RuCrNbTa in No. 99, (110) facet, 8.7 Å thick / MS-PBEl (remark: doubtful: the cells may be in different spin or electronic states, so their differences needn't come from the stated change) / density of states within about 0.2 eV of the Fermi energy: 0.923 states/eV per atom